With DFT-LDA, we obtain for a (10-11)-oriented surface of BaMg2Sb2 [P-3m1] (11.2 Å slab) (remark: doubtful: it includes the strain energy of another functional's geometry) a surface energy of 0.8 J/m2.
Calculations on a (110)-oriented surface of CsCl-type CoFe (6.0 Å slab) with DFT (PBE) yield a surface energy of 2.3 J/m2.
Calculations on a (11-20)-oriented surface of PtTe [R-3m] (5.9 Å slab) with vdW-DF-C09 (remark: doubtful: it includes the strain energy of another functional's geometry) yield a surface energy of 1.3 J/m2.
With CHGNet 0.3.0 (machine-learned potential), we obtain for the (11-20) surface of ilmenite NaSbO3 [R-3] (5.3 Å film) a surface energy of 0.8 J/m2.
Calculations on the (11-20) surface of η-Hf3N2 [R-3m] (9.6 Å film) with DFT (PBEsol) yield a surface energy of 2.7 J/m2.
Calculations on a (100)-oriented surface of MoNi [P4/nmm] (11.0 Å slab) with EAM (force field) yield a surface energy of 2.2 J/m2.
Calculations on the (11-20) surface of LiNbO2 [P63/mmc] (5.8 Å film) with r2SCAN meta-GGA (remark: doubtful: it includes the strain energy of another functional's geometry) yield a surface energy of 2.4 J/m2.
Calculations on a (11-20)-oriented surface of Sn3Se2Te [P-3m1] (6.5 Å slab) with r2SCAN meta-GGA yield a surface energy of 0.5 J/m2.
Calculations on a (11-20)-oriented surface of wurtzite CdTe (11.5 Å slab) with r2SCAN meta-GGA yield a surface energy of 0.2 J/m2.
With DFT (PBEsol), we obtain for the (11-20) surface of InGa2Al2As5 [R3m] (6.2 Å film) (remark: doubtful: it includes the strain energy of another functional's geometry) a surface energy of 0.7 J/m2.
In experiments on MgO (Fm-3m), the mean surface energy is 1 J/m² (298 K). With PBE+D3, we obtain for a (110)-oriented surface of MgO [Fm-3m] (10.5 Å slab) (remark: doubtful: it includes the strain energy of another functional's geometry) a surface energy of 2.6 J/m2.
Calculations on the (0001) surface of TiGe [P63/mmc] (10.1 Å film) with DFT-LDA yield a surface energy of 1.5 J/m2.
With PET-OMat-S (machine-learned potential), we obtain for a (11-20)-oriented surface of VNbC2 [P-6m2] (4.5 Å slab) a surface energy of 2.9 J/m2.
With r2SCAN meta-GGA, we obtain for a (110)-oriented surface of HfSnS4 [Imma] (7.8 Å slab) a surface energy of 0.5 J/m2.
Calculations on a (010)-oriented surface of Ga2AlAs3 [Imm2] (6.0 Å slab) with DFT (PBEsol) yield a surface energy of 0.7 J/m2.
Calculations on a (10-10)-oriented surface of LiAg3 [P63/mmc] (9.8 Å slab) with DFT (PBE) (remark: doubtful: it includes the strain energy of another functional's geometry) yield a surface energy of 0.7 J/m2.
Calculations on a (110)-oriented surface of W4Ag [I4/mmm] (9.1 Å slab) with MACE-MPA-0 (machine-learned potential) yield a surface energy of 2.2 J/m2.
With rev-vdW-DF2, we obtain for the (100) surface of Ag2HgSiTe4 [I-42m] (12.6 Å film) (remark: doubtful: it includes the strain energy of another functional's geometry) a surface energy of 0.4 J/m2.
Calculations on a (111)-oriented surface of CuAl3 [Pm-3m] (6.7 Å slab) with PET-OMAD-S (machine-learned potential) yield a surface energy of 0.9 J/m2.
Calculations on a (010)-oriented surface of TiGeSi [P21/c] (4.9 Å slab) with DFT (PBE) (remark: doubtful: it includes the strain energy of another functional's geometry) yield a surface energy of 1.7 J/m2.
With DFT-LDA, we obtain for a (001)-oriented surface of ordered Hf0.5Ti0.5O2 [P21] (15.1 Å slab) (remark: doubtful: it includes the strain energy of another functional's geometry) a surface energy of 2.8 J/m2.
With PBE+D3(BJ), we obtain for a (110)-oriented surface of ordered SnS1.5Se0.5 [Imm2] (10.5 Å slab) (remark: doubtful: it includes the strain energy of another functional's geometry) a surface energy of 0.5 J/m2.
Calculations on a (110)-oriented surface of CuTe [Fm-3m] (5.7 Å slab) with DFT (PBEsol) yield a surface energy of 0.7 J/m2.
Calculations on a (11-20)-oriented surface of CoNiSi4 [R-3m] (5.7 Å slab) with DFT (PBEsol) yield a surface energy of 1.9 J/m2.